DFT results

Formula  System  Method  Remark  Result
CH3* → CH2* + H* on Al/Ru-terminated RuAl(110)  -  RPBE//rev-vdW-DF2  -  energy barrier for the surface reaction from the adsorbed initial state 0.32 eV
reaction Rh(cyclo[CH2CHCHCHCHCH])(MeCp)* → Rh(MeCp)* + cyclo[CH2CHCHCHCHCH]* on Rh(100)  -  RPBE//rev-vdW-DF2  a bond is so stretched that an adsorbate may be little more than its pieces; the barrier may be too low, as DFT didn't follow the whole path  energy barrier for the surface reaction from the adsorbed initial state 0.55 eV
reaction Al(CH3)2Br* → Al(CH3)2* + Br* on Al-terminated D023-ZrAl3(110)  -  rev-vdW-DF2  this method missed its lab check  energy barrier for the surface reaction from the adsorbed initial state 0.04 eV; transition-state energy relative to the gas-phase reactant -1.48 eV
conversion of adsorbed Mo((CH3)3CN)2(N(CH3)2)2 into Mo((CH3)3CN)2(CH3NCH2)(N(CH3)2)* plus adsorbed H on Mo(110), CN precoverage 4.6 nm⁻²  supercell area of 1.75 nm²  optB88-vdW//rev-vdW-DF2  the same calculation in rev-vdW-DF2 missed its lab check on clean surfaces' barriers; the surface itself rearranges; the layer rearranges into a higher form than its reference, and a lower one may exist  energy barrier for the surface reaction from the adsorbed initial state 0.64 eV; transition-state energy relative to the gas-phase reactant -1.79 eV
dissociation of adsorbed CO into adsorbed C and O atoms on Ir(111) with 3.9 preadsorbed CO per nm²  supercell area of 1.03 nm²  r²SCAN+rVV10//rev-vdW-DF2  the same calculation in rev-vdW-DF2 missed its lab check on clean surfaces' barriers  energy barrier for the surface reaction from the adsorbed initial state 3.28 eV; reverse barrier referenced to the products adsorbed separately 2.17 eV; transition-state energy relative to the gas-phase reactant 1.10 eV; TS energy shift, covered minus clean surface, gas-referenced 0.28 eV
the reaction HI* → H* + I* on Ru(0001) precovered with 11.8 O per nm²  1.02 nm² cell  r²SCAN+rVV10//rev-vdW-DF2  the same calculation in rev-vdW-DF2 missed its lab check on clean surfaces' barriers; the saddle is mainly another motion than the bond's breaking  energy barrier for the surface reaction from the adsorbed initial state 0.24 eV; reverse barrier referenced to the products adsorbed separately 1.23 eV
reaction Cu(acac)2* → Cu(acac)* + acac* on Al-terminated θ-CuAl2(001) precovered with 1.6 acac per nm²  1.83 nm² cell, acac: acetylacetonate  optB88-vdW//rev-vdW-DF2  the same calculation in rev-vdW-DF2 missed its lab check on clean surfaces' barriers; the surface itself rearranges; the layer rearranges into a higher form than its reference, and a lower one may exist; an adsorbed state may be short-lived; it may split as it lands; the saddle has no imaginary mode on a rigid slab; the saddle is mainly another motion than the bond's breaking  energy barrier for the surface reaction from the adsorbed initial state 0.15 eV
dissociation step *CH3N(CH)CHCH → *CH3NCH + *C2H2 on the (110) facet of CoSi2 terminated by both Co and Si  -  optB88-vdW//rev-vdW-DF2  the same calculation in rev-vdW-DF2 missed its lab check  energy barrier for the surface reaction from the adsorbed initial state 0.88 eV
dissociation step *Hf(HI)NI3 → *HfNI3 + *HI on the (100) facet of HfN terminated by both Hf and N  -  RPBE//rev-vdW-DF2  freeing the products takes more than this barrier; only an estimate, as no saddle converged; a reactant or product has no intact minimum  energy barrier for the surface reaction from the adsorbed initial state 0.08 eV
dissociation of adsorbed Co(CH2CHCH2)(CO)3 into adsorbed Co(CO)3 and CH2CHCH2 on the Co/Si-terminated CoSi(100) surface bearing 5.1 I atoms per nm²  supercell area of 1.56 nm²  r²SCAN+rVV10//rev-vdW-DF2  the same calculation in rev-vdW-DF2 missed its lab check on clean surfaces' barriers; the slab's lower magnetic state isn't used  energy barrier for the surface reaction from the adsorbed initial state 0.83 eV
HfSi(210) surface reaction SiClCH3* → SiCH3* + Cl* (Si-terminated slab, cell edges b < c < a)  -  optB88-vdW//rev-vdW-DF2  the same calculation in rev-vdW-DF2 missed its lab check; the saddle has no imaginary mode on a rigid slab; the top lies below the separated reactants or products  energy barrier for the surface reaction from the adsorbed initial state 0.07 eV
Al(CH3)3* → Al(CH3)2* + CH3* on F-precovered, Al-terminated Al3Ti(110) (15.0 F/nm²)  supercell area of 1.4 nm²  rev-vdW-DF2  this method missed its lab check on clean surfaces' barriers; the surface itself rearranges; the layer has a lower arrangement that the search missed; the saddle has no imaginary mode on a rigid slab; may include a further rebuilding of the surface; the saddle is mainly another motion than the bond's breaking  energy barrier for the surface reaction from the adsorbed initial state 0.61 eV